First-principles data

La2ZnZrO6 (Fm-3m) was studied in MACE-MPA-0+D3(BJ) (machine-learned potential), where its formation energy per atom equals -3.02 eV per atom.

LaTaO4 (P-4m2) was studied in SevenNet-0 (machine-learned potential), where its formation energy per atom equals -2.96 eV per atom.

Within PBE+U, B6NiO12Sr2 (R-3) is found to have a formation energy per atom of -2.86 eV per atom.

Within PET-OMAD-S (machine-learned potential), Al2CdSb4Sn (Cm) is found to have a formation energy per atom of -0.04 eV per atom.

Cu3Ir (I4/mmm) was studied in GGA-PBE, where its formation energy per atom equals 0.16 eV per atom.

SnVS4 (P-6m2) was studied in LDA (remark: doubtful: it includes the strain energy of another functional's geometry), where its formation energy per atom equals -0.62 eV per atom.

Within r²SCAN, Co2Ru2TaTi (Imm2) (remark: doubtful: it includes the strain energy of another functional's geometry) is found to have a formation energy per atom of -0.13 eV per atom.

InN3ScY (P3m1) was studied in r²SCAN (remark: doubtful: it includes the strain energy of another functional's geometry), where its formation energy per atom equals -1.33 eV per atom.

Within MACE-MPA-0 (machine-learned potential), Ag3Co3Fe2 (Pmmm) is found to have a formation energy per atom of 0.38 eV per atom.

LaInGe (P-6m2) was studied in GGA-PBEsol, where its formation energy per atom equals -0.61 eV per atom.

Within GGA-PBE, HfNbO6Sr2 (P4/mmm) is found to have a formation energy per atom of -3.05 eV per atom.

AlHfN3Ti3 (P-6m2) was studied in LAK (remark: doubtful: it includes the strain energy of another functional's geometry), where its formation energy per atom equals -1.51 eV per atom.